According to HSE06 (relaxed in HSE06), interstitial O in amorphous In-Ga-Zn oxide (In:Ga:Zn = 1:4:1) (at a site where it rests at charge 0 as a peroxide ion, with O bonded to Ga at 1.91 Å, Zn at 1.94 Å, and O bonded to Ga at 1.86 Å, In at 2.26 Å) (remark: a learned potential made the glass; not checked against measurements, and a related check on crystals missed; one site in one model; includes a lasting rearrangement of the glass) has a (0/-) acceptor level below the conduction band of 0.75 eV, a (0/2-) transition level above the valence band of 1.76 eV and an acceptor ionization energy (0/-) of 2.27 eV.
According to HISS, interstitial oxygen in amorphous Ga₂O₃ (at a site where it rests at charge 0 as a peroxide ion, with O bonded to Ga at 1.88 Å, Ga at 2.15 Å, and O bonded to Ga at 1.98 Å, Ga at 2.08 Å) (remark: a learned potential made the glass; not checked against measurements, and a related check on crystals missed; one site in one model) has a (0/2-) transition level below the conduction band of 2.31 eV and a (0/2-) transition level above the valence band of 2.17 eV.